monoclinic HfZrTeSe₃ (space group C2/m), (001) surface
functional: r²SCAN
γ_surf: 0.0 J/m^2

hexagonal Cu₃Ta₇O₁₉ (space group P6₃/m), (101̄1) surface
functional: GGA-PBEsol
remark: may be polar
γ_surf: 1.3 J/m^2

rhombohedral Nb₃WOs (space group R3̄m), (0001) surface
functional: r²SCAN
γ_surf: 3.0 J/m^2

trigonal CuReO₄ (copper(I) perrhenate) (space group P3₁21), (011̄1) surface
functional: r²SCAN
γ_surf: 0.2 J/m^2